First-principles data

Crystal & Space group & Functional & Atomic volume [Å³/atom] \\
\hline
Ga3AlAsSb3 & P3m1 & PBEsol & 27.2 \\